Computed values

Within LDA, a bilayer of BiTeBr (Br-Bi-Te from the bottom) on BiTeBr (Te-Bi-Br from the bottom) in AbC BcA stacking (sites lettered from the bottom, anions in capitals) (remark: not checked against measurements) is found to have an energy relative to AbC AbC stacking of 2.85 meV per unit cell, an interlayer spacing between the facing atomic planes of 2.789 Å, an interlayer shear mode of rigid layers of 12.6 cm-1 and an interlayer breathing mode of rigid layers of 23.6 cm-1.